Calculated properties

When monoclinic ScAlO3 [P2_1/m] is calculated with r2SCAN+D3(BJ), the static dielectric constant is 9.6.
We ran AM05 on β-MoB (uniaxial [010] strain of +1.6%, laterally clamped) and found that its calculated energy gap is 0.00 eV. When unstrained MoB (β, Cmcm) is measured, the band gap is 0 eV (metallic, no gap).
We ran SevenNet-0 (machine-learned potential) on orthorhombic Ba4NiAsO8 [Cmmm] and found that its bulk elastic modulus is 79 GPa.
We ran r2SCAN+SOC on hexagonal ThBi [P6_3/mmc] and found that its shear modulus (VRH average) is 27.53 GPa, its VRH-averaged elastic modulus E is 72.82 GPa, its relative energy E_rel vs. the CsCl-type polymorph is -42.93 meV/atom, its Poisson's ratio νH in the Hill approximation is 0.323, its polycrystalline longitudinal sound velocity is 3.177 km s⁻¹ and its transverse elastic wave velocity in the polycrystal is 1.626 km s⁻¹.
We ran r²SCAN on Ta2Co8NiGa [P3m1] and found that its average DOS within approximately ±0.4 eV of the Fermi level is 0.999 states/eV per atom, its spin polarization around the Fermi energy is -44.13 % and its maximum site-projected spin moment is 1.925 Bohr magnetons.
When In3GaTe2S2 [F222] is calculated with HSE06, the calculated energy gap is 0.41 eV.
When orthorhombic EuI2 [Pnma] is calculated with r²SCAN, the shear modulus (VRH average) is 9.25 GPa, the VRH-averaged elastic modulus E is 23.58 GPa, the maximum site-projected spin moment is 6.950 Bohr magnetons, the Poisson's ratio νH in the Hill approximation is 0.274, the polycrystalline longitudinal sound velocity is 2.368 km s⁻¹ and the transverse elastic wave velocity in the polycrystal is 1.320 km s⁻¹.
We ran r²SCAN on tetragonal V4Mo3Ru [P4/mmm] and found that its length of lattice vector a is 3.040 angstrom, its cell length c is 12.22 angstrom, its calculated density is 8.712 g/cc and its mean nearest-neighbour distance is 2.635 angstrom.